Computed values

When triclinic TlIn3H4Se4 (space group #1) is calculated with rVV10, the theoretical band gap is 0.8 eV.